Simulation summary

Crystal; Case; Method; Remark; Result
amorphous TiO2 with 4.1×10¹⁴ OH/cm²; "reaction C4H12NSi* + H2 → C4H13NSi + H* at a full inhibitor layer of bis(dimethylamino)dimethylsilane (bound by SiMe2(NMe2)2 + H* → SiC4H12N* + C2H7N; 2.0 per nm²), 1.46 nm² slab cell, gas phase at 10 Pa"; transition-state theory on r²SCAN+rVV10; "this method missed its lab check on layers' densities and losses; one patch of a glass that a learned potential made; the saddle covers only part of the step; with estimated vibrations"; "log10 A (s⁻¹), reaction from the adsorbed state, 250 °C 10.6; log10 of the first-order rate constant for reaction of the adsorbed species, in s⁻¹, at 250 °C -9.2"
clean (0001) surface of ruthenium; "reaction HfCp(NMe2)3 → C11H22HfN3* + H* (by C-H scission; HfCp(NMe2)3 = (cyclopentadienyl)tris(dimethylamido)hafnium) at a full inhibitor layer of butylphosphonic acid (bound by BuPO3H2 → PC4H10O3* + ½ H2; 5.7 per nm²), 1.57 nm² slab cell, gas phase at 10 Pa"; transition-state theory on r²SCAN+rVV10; "not checked against measurements; a surface atom is drawn up, over an unknown barrier; from a constrained structure, not a true saddle; the reference layer relaxed to a lower form; with estimated vibrations"; "log10 A (s⁻¹), reaction from the adsorbed state, 250 °C 8.4; log10 of the first-order rate constant for reaction of the adsorbed species, in s⁻¹, at 250 °C -73.4"
amorphous Al2O3 with 7.2×10¹⁴ OH/cm²; "reaction O-H* + Ru(EtCp)2 → O-Ru(EtCp)* + EtCpH (Ru(EtCp)2 = bis(ethylcyclopentadienyl)ruthenium) at a full inhibitor layer of aniline (bound by aniline + OH* → C6H6N* + H2O; 4.5 per nm²), 1.11 nm² slab cell, gas phase at 10 Pa"; transition-state theory on r²SCAN+rVV10; "not checked against measurements; from a constrained structure, not a true saddle; one patch of a glass that a learned potential made; the slab has a lower form; with estimated vibrations"; "log10 A (s⁻¹), reaction from the adsorbed state, 250 °C 11.9; log10 of the first-order rate constant for reaction of the adsorbed species, in s⁻¹, at 250 °C -77.9"
amorphous SiO2 with 4.1×10¹⁴ OH/cm²; "reaction O-H* + MoF6 → O-MoF5* + HF at a full inhibitor layer of butylphosphonic acid (bound by BuPO3H2 + OH* → PC4H10O3* + H2O; 3.4 per nm²), 1.45 nm² slab cell, gas phase at 10 Pa"; transition-state theory on r²SCAN+rVV10; "not checked against measurements; one patch of a glass that a learned potential made; the slab has a lower form; with estimated vibrations"; "log10 A (s⁻¹), reaction from the adsorbed state, 400 °C 13.2; log10 of the first-order rate constant for reaction of the adsorbed species, in s⁻¹, at 400 °C -7.3"